Computed values

The Au_Ti defect in TiS (titanium monosulphide) (space group #194) (1 of 18 replaced) was studied in mBEEF, where its density of electronic states g(E) within roughly 0.4 eV on either side of the Fermi level equals 0.657 states/eV per atom.

A (100) slab of IrB₂ (iridium diboride) (space group #59) (t_film = 4.7 Å) was studied in TM, where its electron work function equals 5.6 eV.

Within r²SCAN, the Ga_Zn defect (site 2 of 2) in ZnHgCdS₃ (space group #25) (1 of 4 replaced) is found to have a cell parameter a of 4.019 Å, a cell parameter along the b axis of 12.22 Å, a lattice constant c of 5.825 Å, a mean distance between the dopant and its 4 nearest neighbours of 2.325 Å and a change in average atomic volume of 1.625 %.

Within PBEsol, ScYSb (space group #129) (remark: without LO-TO splitting) is found to have a highest phonon wavenumber at q = 0 (without LO–TO splitting) of 256 1/cm.

MoTaSi₂C₄ (space group #156) was studied in r²SCAN, where its formation energy per atom equals 0.0 eV atom⁻¹.

FeAl₁₉Ag₄Ti₈ (space group #139) was studied in r²SCAN, where its cell parameter a equals 8.014 Å and its lattice constant c equals 15.58 Å.

The neutral Va_Al defect in AlCu₂Ag (space group #99) (32-atom supercell) was studied in HSE06, where its density of electronic states g(E) within roughly 0.4 eV on either side of the Fermi level equals 0.235 states/eV per atom.

Within r²SCAN, ZnAgGd₂ (space group #123) is found to have a magnetic moment of 3.8 Bohr magnetons per atom.

Within r²SCAN, CoPTe (space group #61) is found to have a me* of 1.22 m0.

Within r²SCAN, PtCo₄Ir₂ (space group #44) (remark: doubtful: it includes the strain energy of another functional's geometry) is found to have a formation energy per atom of 0.0 eV atom⁻¹.

Within PBEsol, the (110) surface of Rb2TeSe2 (space group Cmc21) (19.0 Å film) is found to have a surface energy per unit area of 0.2 J m⁻².

Within HISS, Co₄LaB₄(001) surface (space group #86) (t_film = 5.6 Å) is found to have an electron work function of 3.8 eV.

FePdNi (space group P-6m2) was studied in PBEsol+DMFT, where its maximum dynamically screened moment of a d shell in the paramagnetic state equals 2.709 μB and its maximum instantaneous local moment of a d shell equals 2.867 μB.

The neutral Va_N defect (site 4 of 8) in ordered Sc₀.₁₂₅Ga₀.₆₂₅Al₀.₂₅N (space group #8) (32-atom supercell) was studied in HSE06 (remark: doubtful: a missing or small moment may come from starting with too little spin, or none), where its calculated width of the largest electronic gap close to EF equals 2.184 eV and its calculated highest occupied to lowest unoccupied eigenvalue gap equals 0.000 eV.

Within r²SCAN+D3(BJ)+SOC, the Li_Mg defect in IrRuTaMg (space group #216) (1 of 8 replaced) (remark: doubtful) is found to have an energy of substitution of 0.4 eV.

Within LDA, a sheet of TiS2I2 (space group C2/m) (2 layers) is found to have an ionization energy of 6.0 eV.